OH-functionalized amorphous SiO₂ at 4.1 OH/nm², etch step (*O)2SiF2 + CH2F2(g) → (*O)SiF3 + *OCH2F (CH2F2 breaking the Si-O back bond; once the site has reacted with 1 HF), 1.45 nm² slab cell, reaction at the Si with starting bonds of 1.57 and 1.58 Å to F and 1.60 and 1.61 Å to O, of which the 1.61 Å one is cleaved / HSE06-D3(BJ)//r²SCAN+rVV10 (remark: one patch of a glass that a learned potential made; one site of one small amorphous model; the surface is metastable, as it has a lower form) / calculated energy gap E_g of the thin slab with its surface states prior to the reaction: 7.42 eV / slab valence band maximum (VBM) including surface states, relative to vacuum, before reaction: -8.96 eV / pre-reaction lowest unoccupied energy level of the slab with respect to vacuum: -1.54 eV / calculated thin-slab band gap including surface states at the transition state: 3.94 eV / calculated post-reaction thin-slab bandgap (products adsorbed, surface states included): 7.35 eV
(110)-oriented silicon in which every top surface atom carries one H atom, etch step (*Si)(*SiH)2SiH + HF(g) + HF(g) → (*Si)(*SiH)2SiF + HF(g) + H2(g) (HF replacing H, with a second HF as the proton's relay), simulation cell of 1.25 nm² / HSE06-D3(BJ)//r²SCAN+rVV10 (remark: its k-points omit Γ, so the gap may be too wide) / calculated energy gap E_g of the thin slab with its surface states prior to the reaction: 2.51 eV / slab valence band maximum (VBM) including surface states, relative to vacuum, before reaction: -5.54 eV / pre-reaction lowest unoccupied energy level of the slab with respect to vacuum: -3.03 eV / calculated thin-slab band gap including surface states at the transition state: 2.45 eV / calculated thin-slab E_gap incl. surface states after reaction and desorption of any volatile product: 2.51 eV / E_HOMO of the reacted slab (E_vac = 0, any gas product removed): -5.69 eV